Simulation summary

With HSE06 + spin-orbit coupling, we obtain for mobile electrons in CuAu-ordered copper aluminium diselenide a Seebeck coefficient at 900 K (doping 1e+18 per cm³) of -456 μV/K, a Seebeck coefficient at 900 K (doping 1e+19 per cm³) of -264 μV/K and a Seebeck coefficient at 900 K (doping 1e+20 per cm³) of -120 μV/K.
With HSE06 + spin-orbit coupling, we obtain for mobile electrons in Cd3BeTe4 (P-43m) a Seebeck coefficient at 900 K (doping 1e+18 per cm³) of -385 μV/K, a Seebeck coefficient at 900 K (doping 1e+19 per cm³) of -200 μV/K and a Seebeck coefficient at 900 K (doping 1e+20 per cm³) of -91 μV/K.
Calculations on mobile electrons in stannous fluoroborate (Sn(BF4)2) (C2/m) with r2SCAN + spin-orbit coupling yield a Seebeck coefficient at 900 K (doping 1e+18 per cm³) of -685 μV/K, a Seebeck coefficient at 900 K (doping 1e+19 per cm³) of -487 μV/K, a Seebeck coefficient at 900 K (doping 1e+20 per cm³) of -291 μV/K and a Seebeck coefficient at 900 K (doping 1e+21 per cm³) of -116 μV/K.
Calculations on holes in AgInTeS4 (Imma) with r2SCAN + spin-orbit coupling (remark: The undoped crystal's own electrons and holes change the coefficient by 10 μV/K or more up to 10¹⁸ per cm³ at 600 K and up to 10¹⁹ at 900 K, and the second set's often at heavier doping and lower temperature too. Those values, of which some even have their sign reversed, hang on the gap, and on giving electrons and holes the same relaxation time. r2SCAN usually makes a gap too narrow. HSE06 gives these bands a gap of 1.16 eV) yield a Seebeck coefficient at 900 K (doping 1e+18 per cm³) of -248 μV/K, a Seebeck coefficient at 900 K (doping 1e+19 per cm³) of 414 μV/K, a Seebeck coefficient at 900 K (doping 1e+20 per cm³) of 394 μV/K and a Seebeck coefficient at 900 K (doping 1e+21 per cm³) of 197 μV/K.